First-principles data

compound  symmetry  functional  result  experiment
Ca2Hf7O16  R-3, No. 148  r²SCAN  G-modulus 98.8 GPa; Young's modulus E 254 GPa; Poisson coefficient 0.28; ρ_calc 8.64 g/cm^3; bulk modulus (K) 195 GPa; elastic anisotropy (universal index) 0.22  density = 8.346 g/cm³ (powder)
Lu2PoO2  I4/mmm, No. 139  r²SCAN  mean net atomic charge of Lu from Bader analysis 2.08 e; mean net atomic charge of Po from Bader analysis -1.30 e; mean net atomic charge of O from Bader analysis -1.43 e  -
CuMnTe4  P2/m, No. 10  r2SCAN+rVV10  magnetization 0.28 T; Fermi-level spin polarization 19 %  -
ScPd6Pb  P4/mmm, No. 123  r²SCAN  mean Sc Bader volume 9.9 Å3; mean Pd Bader volume 17.1 Å3; mean Pb Bader volume 17.6 Å3  -